DFT results

* InAlWO6 in P321: r2SCAN+rVV10 density 7.21 g/cm3, decomposition energy (negative if stable) 16 meV per atom, cohesive energy (E_coh) 6.04 eV atom⁻¹
* Li3FeAl2O6 in Pna21: r2SCAN+U density 3.02 g/cm3, decomposition energy (negative if stable) 26 meV per atom